Compound; Symmetry; Functional; Result
orthorhombic K2PdBi2; Cmcm; r2SCAN; "crystallographic density D_x 5.82 g/cm^3; energy relative to competing phases -17 meV per atom; cohesion energy 2.55 eV/atom"
orthorhombic TiOS; Pmmn; PBE; formation energy -2.09 eV/atom
rhombohedral LiLuZnWO6; R3; HSE06; formation energy -2.42 eV/atom
hexagonal NaNbO2; P6_3/mmc; r2SCAN; formation energy -2.47 eV/atom